Simulation summary

NaGeAs (R3m) | SCAN | m$_{e}$*: 0.26 m_0
Na2BaSiTe4 (I-42m) | mBEEF | m$_{e}$*: 0.43 m_0